| crystal | symmetry | system | theory | remark | result |
|---|---|---|---|---|---|
| stannite Cu2CdGeSe4 | I-42m | -1.2% uniaxial strain along [110] | MACE-MPA-0 (machine-learned potential) | - | mean atomic volume 23.9 Å³/atom |
| SrPbSnO$_4$ (strontium lead tin oxide) | Cmcm | - | vdW-DF2 | doubtful | directionally averaged hole effective mass (harmonic mean) 0.632 mₑ |
| IrAl$_2$BiO$_8$ (iridium aluminum bismuth oxide) | Cmmm | on the lattice of IrIn2BiO8 | LDA | - | net magnetization 0.10 μB per atom |
| CsRbMg2SbP | P-3m1 | - | r2SCAN | - | directionally averaged hole effective mass (harmonic mean) 0.338 mₑ |